Computed values

PBEsol gives Zn₂NiMnTe₄ [Pmm2, no. 25] (remark: doubtful) a maximum local spin moment of 3.912 μB.
rev-vdW-DF2 gives SnVS₂Se₂ [P3m1, no. 156] a maximum local spin moment of 1.123 μB.
PW91+U predicts that VTi₃O₈ [C2/m, no. 12] (-1.5% biaxial strain in the (100) plane) has a maximum local spin moment of 0.958 μB.
PBE gives Zr3Fe2Si3 [Cmcm] a maximum local spin moment of 0.000 μB.
PW91 predicts that KCuMnS2 [I-4m2] has a maximum local spin moment of 4.138 μB.
r2SCAN gives FeLiNaF₄ [Imma, no. 74] a maximum local spin moment of 3.690 μB.
When unstrained MnI2 (hexagonal, P-3m1) is measured, the ordered moment is 4.6 μB (for Mn, neutron diffraction). LDA gives MnI2 [C2/m] (-0.8% uniaxial strain along [010]) a maximum local spin moment of 4.345 μB, a harmonic mean of the directional hole effective masses of 0.610 m0, a strain-induced change in total energy of 0.329 meV/atom and an axial stress under uniaxial loading (tensile positive) of -0.423 GPa.
r2SCAN gives Ag₄Mn₅Li₃O₁₂ [C2/m, no. 12] a maximum local spin moment of 3.720 μB.